Formula & Space group & System & Method & Result & observed \\
\hline
TaNbNi & Fmmm & neutral Ni vacancy, 36-atom cell & HSE06 & density of electronic states g(E) within roughly 0.4 eV on either side of the Fermi level 0.735 states/eV per atom & - \\
Pt1 Sn1 Ta6 & Pm-3, cubic & neutral Sn_Pt, 32-atom cell, from the pure elements & MS1 & formation energy E_f 1.19 eV & - \\
ZrPdSi & P31m & - & r2SCAN+SOC & density of electronic states g(E) within roughly 0.4 eV on either side of the Fermi level 0.453 states/eV per atom & - \\
Pb2 S1 Te1 & - & sheet & GLLB-SC & electron effective mass m* 0.28 mₑ & - \\
Ba3As & R-3m & (11-20) surface, 4.6 Å film & PBEsol & workfunction 2.21 eV & - \\
Cu2InMnSe4 & I-42m & Ti substituting for Mn, 1 in 4 & LDA & density of electronic states g(E) within roughly 0.4 eV on either side of the Fermi level 0.326 states/eV per atom; degree of spin polarisation around EF 59.10 %; total magnetization of the cell 12.9 μ_B; maximum spin magnetic moment on a single atom 4.262 μ_B & - \\
Au7 In6 Sb2 & P-3m1, trigonal & (10-10)-oriented surface, 7.9 Å film & SOGGA & computed bandgap energy 0.00 eV & - \\
Fe3Al (triiron aluminide) & Immm, orthorhombic & - & PBEsol & magnetic moment per atom 1.44 μ_B/atom & Fe3Al (Fm-3m): saturation moment per atom 1.3 μB \\
Br5 Cs2 I1 Ti1 & I4mm, tetragonal & (100)-oriented surface, 7.7 Å film & HSE06 & computed bandgap energy 2.61 eV & - \\
MgRh4Zn3 & R-3m & - & r2SCAN & formation energy from the elements -0.45 eV atom⁻¹ & - \\
C3 Co1 N3 Sr3 & P6_3/m, hexagonal & - & GW (G0W0@PBEsol) & computed bandgap energy 2.07 eV & - \\
Si6 Ta1 Ti2 & C222, orthorhombic & - & r2SCAN & cell volume per atom 14.1 Å3/atom & - \\